First-principles data

Crystal; Symmetry; Theory; Result
Cd2Na3O6Os; C2/m; r2SCAN meta-GGA; "average volume of sodium atoms by Bader partitioning 8.1 Å3; average volume of cadmium atoms by Bader partitioning 14.7 Å3; average volume of osmium atoms by Bader partitioning 10.9 Å3; average volume of oxygen atoms by Bader partitioning 14.0 Å3"
Bi2MnSc3Zr3; P-62m; r2SCAN meta-GGA; largest sphere-integrated spin magnetic moment 2.99 μ_B